Calculated properties

Compound & Space group & Case & Functional & Remark & Typical nearest-neighbor distance d(P–P) [angstrom] & Typical interatomic distance from phosphorus to the closest copper atom [angstrom] & Typical interatomic distance from phosphorus to the closest aluminum atom [angstrom] & Typical nearest-neighbor distance d(Cu–Cu) [angstrom] & Typical interatomic distance from copper to the closest aluminum atom [angstrom] & Typical nearest-neighbor distance d(Al–Al) [angstrom] \\
\hline
CuAl$_{2}$ & I4/mcm & P randomly substituted for Al, 11.9 per 100 lattice sites, or 18% of the Al sites & GGA-PBEsol & many defects may have changed form on relaxing; not fully relaxed & 3.27 & 2.38 & 2.47 & 2.44 & 2.50 & 2.71 \\